DFT results

## Sc5RuPd4 (space group P4/mmm), (110) surface, 6.9 Å film
HSE06 results
work function: 3.76 eV